clean W(110), reaction Hf(NMe2)4 → C8H23HfN4* + H* (by C-H scission; Hf(NMe2)4 = tetrakis(dimethylamido)hafnium) at a full inhibitor layer of chlorotrimethylsilane (bound by SiMe3Cl → SiC3H9* + Cl*; 2.0 per nm²), less one molecule per cell,, simulation cell cross-section 1.48 nm²
functional: r²SCAN+rVV10
remark: an unconfirmed saddle; the inhibitors move aside, over an unknown barrier
Bader charge of the reacting W atom at the transition state: 0.22 e
Bader charge of the reacting C atom at the transition state: 0.19 e
Bader charge of the reacting H atom at the transition state: -0.19 e